| formula | space group | theory | volume [Å³ per atom] |
|---|---|---|---|
| NbMn2 | P63/mmc | HSEsol | 16 |